Calculated properties

## Sr2SI2 (space group #166)
HSE06+D3 results
bulk modulus B0: 15 GPa